Computed values

amorphous HfO2 with 6.7 OH per nm², reaction O-H* + Hf(NMe2)4 → O-Hf(NMe2)3* + HNMe2 (Hf(NMe2)4 = tetrakis(dimethylamido)hafnium) at a full inhibitor layer of butyltrihydroxysilane (bound by Si(nBu)(OH)3 + OH* → SiC4H11O3* + H2O; 4.2 per nm²), 1.19 nm² cell, gas at 10 Pa by transition-state theory on r²SCAN+rVV10 (remark: not checked against measurements; from a constrained structure, not a true saddle; one patch of a glass that a learned potential made; other bonds change too; the reference layer relaxed to a lower form; with estimated vibrations) => log10 of the prefactor of the reaction from the adsorbed state in s⁻¹ at 250 °C 9.9, log10(k/s⁻¹) from the adsorbed state at 250 °C -43.2